Computed values

Task: estimate the DFT-HSE06 result for La2TiO5 (space group Pnma).
Answer: theoretical band gap 5.20 eV